According to PBE+D3(BJ), Ge3Si3N8 (P-6) has an effective mass of electrons of 0.37 m₀. At the r²SCAN level, BTiN2Cl (I-4m2) (remark: doubtful) shows an effective mass of electrons of 1.72 m₀. At the r²SCAN level, MgZn5S3Se3 (P3m1) shows an effective mass of electrons of 0.18 m₀. At the PBE level, GeSiN2O (Cm) (uniaxial strain ε = +1.5% along [010]) shows an effective mass of electrons of 0.45 m₀. At the LDA level, Cu2InAlO4 (P-3m1) shows an effective mass of electrons of 0.53 m₀. According to GLLB-SC, Ga3PAsSb (Imm2) (+1.2% uniaxial strain along [001]) has an effective mass of electrons of 0.05 m₀. According to PBE, Sr3MgNb2O9 (P-3m1) (+1% uniaxial strain along [11-20], other dimensions held) has an effective mass of electrons of 0.71 m₀. According to PBEsol, TlKAs2F12 (P-1) has an effective mass of electrons of 0.91 m₀.